Computed values

K2CrCl6 (I4/mmm) by r2SCAN+U -> formation energy -1.60 eV per atom
CoCuLa₄O₈ (C2/m) by r2SCAN+U -> formation energy -2.98 eV per atom
NaRbO (Cmcm) by r2SCAN+rVV10 -> formation energy -1.06 eV per atom
W₆VBC₂ (Cmc2₁) by r²SCAN -> formation energy -0.03 eV per atom